{"formula": "SrPt2Sb2", "sg": "P4/nmm", "case": "(100) facet", "xc": "DFT (r2SCAN)", "surface energy [J/m²]": 0.6}
{"formula": "Sr2Ir3Ge", "sg": "R-3m", "case": "(0001) facet, another cut", "xc": "DFT (r2SCAN)", "surface energy [J/m²]": 0.8}